Calculated properties

With PBEsol, we obtain for a (1 0 1)-oriented surface of Zr4NiCu (P4/mcc) (thickness t = 6.0 Å) a density of states within about 0.2 eV of the Fermi level of 1.312 states/eV per atom.
With MS-B86bl, we obtain for a (1 0 0)-oriented surface of SrRh2SiAs (I4mm) (thickness t = 8.2 Å) a density of states within about 0.2 eV of the Fermi level of 0.549 states/eV per atom.
Calculations on a (001)-oriented film of VPd (approximately 12 Å thick, with Ni on the outermost Pd sites) with HSE06 yield a density of states within about 0.2 eV of the Fermi level of 0.918 states/eV per atom.
With mBEEF, we obtain for MgCu2Zn4 (R-3m) a density of states within about 0.2 eV of the Fermi level of 0.182 states/eV per atom.
Calculations on the (010) surface of Mo2AsS2 (P21/m) (9.5 Å film) with HSE06 yield a density of states within about 0.2 eV of the Fermi level of 0.247 states/eV per atom.
Calculations on a (1 1 0)-oriented surface of Sc5Ru4Au (P4/mmm) (thickness t = 9.1 Å) with PBEsol yield a density of states within about 0.2 eV of the Fermi level of 0.853 states/eV per atom.
With BEEF-vdW, we obtain for a (1 0 0)-oriented surface of BaIrRhSi2 (I-4m2) (thickness t = 6.1 Å) a density of states within about 0.2 eV of the Fermi level of 0.534 states/eV per atom.
Calculations on a (0 0 1)-oriented surface of Zr6NO2 (Pnnm) (thickness t = 9.7 Å) with PBEsol yield a density of states within about 0.2 eV of the Fermi level of 0.726 states/eV per atom.